First-principles data

With SevenNet-0 (machine-learned potential), we obtain for Y2AlFeI2 (Cm) (remark: doubtful: it includes the strain energy of another functional's geometry) a ΔE_mix vs. P-3m1 YAlI and P-3m1 YFeI of 4.994 meV atom⁻¹.